Simulation summary

Within r2SCAN+rVV10, an F atom (in C4F6; bonded to C; F-C 1.39 Å; one of 3 alike) of reacted hexafluorobutadiene (inserted into a surface Ge-Si bond) on (100) surface of Si₀.₅Ge₀.₅ with each dimer capped by OH at silicon and H at germanium, the groups alternating sides along the row (coverage 0.82 × 10¹⁴ cm⁻²) (remark: one random arrangement of the alloy; other products may be lower) is found to have a height above the adsorbate-free surface's top heavy atom of 0.3 Å.

Within r2SCAN+rVV10, an O atom (bonded to C; O-C 1.14 Å; one of 2 alike) of intact adsorbed Mo(CO)6 on clean MgO(100) (coverage 0.71 × 10¹⁴ cm⁻²) (remark: a bond of the surface opens) is found to have a height above the adsorbate-free surface's top heavy atom of 4.3 Å.

Within r2SCAN+rVV10, a Cl atom (in Cl5Si2; bonded to Si; Cl-Si 2.23 Å) of the adsorbed product of the step O-H* + Si2Cl6 → O-Si(SiCl3)Cl2* + HCl (SiCl3 = trichlorosilyl) on (001)-oriented monoclinic HfO₂ after surface hydroxylation (7.6 × 10¹⁴ OH/cm² in bridging sites) (coverage 0.95 × 10¹⁴ cm⁻²) (remark: the product may have lower forms) is found to have a height above the adsorbate-free surface's top heavy atom of 2.0 Å.

A Cl atom (in Cl3Si; bonded to Si; Cl-Si 2.21 Å) of the adsorbed product of the step N-H* + SiCl4 → N-SiCl3* + HCl on AlN(101̄0) surface with every topmost Al capped by one NH₂ and every topmost N by one H (coverage 1.08 × 10¹⁴ cm⁻²) was studied in r2SCAN+rVV10 (remark: the product may have lower forms), where its height above the adsorbate-free surface's top heavy atom equals 2.4 Å.

Within r2SCAN+rVV10, a Cl atom (bonded to Ta, and to Al of the surface; Cl-Ta 2.46 Å, Cl-surface Al 2.59 Å) of intact adsorbed TaCl5 on bare Al(111) slab (coverage 0.91 × 10¹⁴ cm⁻²) is found to have a height above the adsorbate-free surface's top heavy atom of 2.7 Å.

Within r2SCAN+rVV10, a Mg atom (bonded to 6 C, and to 2 O of the surface) of intact adsorbed MgCp2 on a-SiO₂ with OH coverage of 4.1 nm⁻² (coverage 0.69 × 10¹⁴ cm⁻²) (remark: one small patch, and a learned potential made the glass; the surface is metastable, as it has a lower form; partly dissociated, with a bond stretched by over 18%) is found to have a height above the adsorbate-free surface's top heavy atom of 0.0 Å.

Within r2SCAN+rVV10, a Cl atom (bonded to Ta; Cl-Ta 2.22 Å) of intact adsorbed TaCl5 on clean β-Si₃N₄(0001) slab (coverage 0.67 × 10¹⁴ cm⁻²) (remark: the surface is metastable, as it has a lower form; partly dissociated, with a bond stretched by over 18%) is found to have a height above the adsorbate-free surface's top heavy atom of 1.8 Å.

Within r2SCAN+rVV10, a Mo atom (in Cl4MoO; bonded to O and 4 Cl, and to N and 2 Ta of the surface) of reacted MoOCl4 (split into Cl4Mo (on N and Ta) and O (on Ta)) on bare cubic TaN(100), distorted (coverage 0.65 per nm²) (remark: the thin slab distorts; the surface is metastable, as it has a lower form; other products may be lower) is found to have a height above the adsorbate-free surface's top heavy atom of 1.5 Å.

Within r2SCAN+rVV10, an F atom (in F5W; bonded to W; F-W 1.84 Å; one of 2 alike) of the adsorbed product of the step O-H* + WF6 → O-WF5* + HF on bixbyite-phase In₂O₃(111) after hydroxylation, with 3.4 OH/nm² in bridging positions (coverage 0.56 × 10¹⁴ cm⁻²) (remark: the product may have lower forms) is found to have a height above the adsorbate-free surface's top heavy atom of 3.0 Å.

Within r2SCAN+rVV10, an F atom (in F3S; bonded to S, and to Zr of the surface; F-S 1.81 Å, F-surface Zr 2.29 Å) of reacted SF4 (split into F3S (on O and Zr) and F (on Zr)) on pristine (1̄11) facet of m-ZrO₂ (coverage 0.75 × 10¹⁴ cm⁻²) (remark: other products may be lower) is found to have a height above the adsorbate-free surface's top heavy atom of 1.3 Å.

Within r2SCAN+rVV10, a C atom (bonded to 3 C and N; C-C 1.52 to 1.53 Å, C-N 1.55 Å) of intact adsorbed SiH2(NHtBu)2 on bare Si(100), with buckled dimers (p(2×2)) (coverage 0.42 per nm²) (remark: at best metastable, as a reacted form is lower) is found to have a height above the adsorbate-free surface's top heavy atom of 2.8 Å.